A Cu_Au center (site 1 of 2) in Au4LaBa (I-4m2, No. 119) (1 in 20) was studied in r²SCAN, where its lattice constant a equals 4.272 Å, its c equals 17.57 Å, its average of the 3 shortest interatomic distances from the doping site equals 2.519 Å and its lattice volume change on a per-atom basis equals -0.839 %.
WMoS3Se (C2/m) was studied in r2SCAN+D3(BJ), where its calculated direct band gap equals 1.595 eV.
Within r2SCAN+D3(BJ), PtNbS2Se2 (Pm, No. 6) is found to have an average layer spacing d_avg of 5.928 Å.
Within OFR2, BiSnSr2O6 (Fm-3m, No. 225) is found to have a formation enthalpy of -2.0 eV atom⁻¹.
An In_Ga center (5-fold site) in Al4Ga3CuCa2 (C222, No. 21) (1 in 9) was studied in r2SCAN+SOC (remark: doubtful: it includes the strain energy of another functional's geometry), where its energy of substitution equals 0.6 eV.
Within r2SCAN+D3(BJ), B substituting for Al in AgAlO2 (P63/mmc) (1 in 8) is found to have an energy of substitution of 4.5 eV.
Au5Ta (Amm2, No. 38) was studied in PBEsol, where its density of states N(E) averaged over approximately EF ± 0.2 eV equals 0.439 states/eV per atom, its polycrystalline shear modulus in the Voigt-Reuss-Hill approximation equals 42.01 GPa, its Hill-averaged Young's modulus equals 117.2 GPa, its Poisson's ratio (Hill) equals 0.396, its polycrystalline P-wave velocity equals 3.579 km s⁻¹ and its isotropic aggregate VS equals 1.488 km s⁻¹.
The (010) surface of Al2Si2O7 (C2/m) (12.2 Å film) was studied in LDA, where its ionization potential equals 7.8 eV.
Within r²SCAN, a Cd_Ti center in Ti4O5 (I4/m, No. 87) (1 in 16) is found to have a density of states N(E) averaged over approximately EF ± 0.4 eV of 0.389 states/eV per atom.
Within evGW0@r2SCAN, β-SeO2 (Pmc2_1, No. 26) is found to have a calculated largest energy gap near the Fermi level of 5.923 eV and a calculated energy gap between occupied and unoccupied states of 5.923 eV.
Sn2Zn3O7 (Cmc2_1, No. 36) was studied in HISS, where its calculated largest energy gap near the Fermi level equals 4.040 eV and its calculated energy gap between occupied and unoccupied states equals 4.040 eV.
Within PBEsol, the (100) facet of CuPdHfSi2 (I-4m2, No. 119) (5.6 Å film) is found to have a surface energy γ of 2.1 J/m2.
The (001) facet of AuRh2Mg8 (C2/m, No. 12) (6.2 Å film) was studied in r²SCAN, where its surface energy γ equals 1.2 J/m2.
Within PET-OMat-S (machine-learned potential), a Nb_V center in Ni2VSi3 (P-4m2, No. 115) (1 in 4) is found to have an energy of substitution of 0.1 eV.
CrW2NbN2 (P4mm, No. 99) was studied in PBEsol, where its cell volume per atom equals 12 Å³/atom.
Within LDA, CuNiSc (I4mm, No. 107) (remark: doubtful: it includes the strain energy of another functional's geometry) is found to have a formation enthalpy of -0.3 eV atom⁻¹.